Simulation summary

Formula  Space group  Functional  ΔHf [eV/atom]
Mg4B4O  P-3m1  r2SCAN  -0.7
Sc3Zr2N5  Immm  r2SCAN  -2.1
YGaGe  Cmcm  r2SCAN  -0.7
KBOF3  P-1  r2SCAN+rVV10  -2.8